Simulation summary

crystal  symmetry  method  result
ZrBr4  P2/c  r2SCAN+rVV10  distance to the next valence band 0.00 eV
AgHIBr  R3m  r2SCAN + spin-orbit coupling  valence spin splitting 0.00 meV; conduction spin splitting 5 meV; conduction spin splitting coefficient α 0.21 eV Å
MgAg8  I4/mmm  DFT-r2SCAN  calculated band gap 0.00 eV
Mg3Ag4Al2  C2/m  DFT-r2SCAN  mean Bader basin volume (Mg) 6.3 Å³; mean Bader basin volume (Ag) 27.6 Å³; mean Bader basin volume (Al) 15.8 Å³